First-principles data

## sodium thallium molybdenum fluoride Na2TlMoF6 (space group P2_1/c, no. 14)
HSE06 results
calculated band gap: 3.2 eV

## palladium vanadium selenide Pd2VSe4 (space group C2/m, no. 12)
HSE06 results
calculated band gap: 0.0 eV

## Ac2Mn2As2O3 (space group I4/mmm)
HSE06 results
calculated band gap: 0.0 eV

## LuAsP4 (space group P2_1/m, no. 11)
HSE06 results
calculated band gap: 0.8 eV